Calculated properties

compound	symmetry	case	method	surface energy σ [J/m^2]
TiP-type AsHf	P63/mmc, No. 194	(20-21) slab	r2SCAN+rVV10	1.55
Eu2ZnGe3	P63/mmc	(10-13) surface	DFT (r2SCAN)	0.90
In2AlSb3	I-4m2	(001) surface	r2SCAN+rVV10	0.73
Si3Y2Zn	Fddd, No. 70	(112) slab	DFT (r2SCAN)	0.99